Computed values

| Formula | Space group | Theory | Remark | Calculated band gap [eV] | experiment |
|---|---|---|---|---|---|
| TeSe2 | P-3m1 | HSE | - | 0.3 | - |
| Ge1 K1 Na1 O5 Ti1 | P4/nmm | HSE | - | 5.2 | - |
| Nb9 O16 Rb4 | Cm | r²SCAN | - | 0.0 | - |
| H2 Rb1 Zn1 | P4/mbm | r2SCAN+rVV10 | - | 0.0 | - |
| alpha-Ga4GeO8 | C2/m | HSE | - | 4.2 | - |
| Al2 Cd1 Cs1 Ga3 Se9 Te3 Zn3 | P1 | HSE | - | 2.6 | - |
| As1 Ga1 Se1 | P3m1 | HSE | - | 1.4 | - |
| Cs1 H3 S1 Se1 | Cm | an optimally tuned hybrid with spin-orbit coupling | - | 5.8 | - |
| Ba4 F8 Li2 O1 | P4/mmm | HSE | - | 4.3 | - |
| B1 Ca8 Mn15 P15 Si1 | P1 | HSE | - | 0.9 | - |
| Rb3Li2CuMg2ZnTeS5 | Imm2 | DD-r2SCANH with spin-orbit coupling | - | 3.2 | - |
| ordered LiAlSe₀.₅S₁.₅ | C2 | HSE | - | 4.4 | - |
| LiHTeO4 | Pc | HSE | - | 4.4 | - |
| Nb2 Ni1 O9 Sr3 | P-3c1 | HSE | - | 4.2 | - |
| Co1 Na2 O4 Zn1 | P2/c | r²SCAN | - | 0.7 | - |
| Be1 Cd1 Po2 | I-42d | r2SCAN+rVV10 | - | 0.8 | - |
| I2 Nb1 Te2 | C2/m | optB86b-vdW | - | 0.1 | - |
| KLi6Ti8B24 | P6/mmm | r²SCAN | - | 0.0 | - |
| alpha-quartz GeO₂ | - | HSEsol | - | 5.6 | band gap 6.6 eV (hexagonal, quartz type) |
| sulvanite-type Cu₃VSe₄ | - | r2SCANh | - | 1.6 | - |
| B3 Li1 N6 Sr4 | Im-3m | r2SCAN+rVV10 | - | 2.5 | - |
| Ba1 Hg1 Te2 | Pa-3 | r2SCAN+rVV10 | - | 2.4 | - |
| Bi1 Na1 O5 Si1 | C2/c | HSE | - | 2.7 | - |
| As1 La6 O36 Sb5 Tc1 Ti5 | C2 | HSE | - | 3.2 | - |
| Au9 Ba8 Bi9 | P6₃mc | r²SCAN | - | 0.0 | - |
| Bi1 Ce1 Hf6 O32 Si8 | I-42m | HSE | - | 1.1 | - |
| Ruddlesden-Popper Ba₂ZrO₄ | - | HSE | - | 4.6 | - |
| B16 Mg7 Tm1 | P6/mmm | r²SCAN | 4f levels left out | 0.0 | - |
| Cl3 Tl1 | Pnnm | HSE | - | 2.4 | - |
| Al1 Co1 O3 | C2/m | TASK | - | 1.6 | - |
| Ce1 N8 Zr5 | Pmn2₁ | r²SCAN | - | 1.2 | - |
| Al1 Sc1 Te3 | Cmc2₁ | HSE06+D3 | - | 1.2 | - |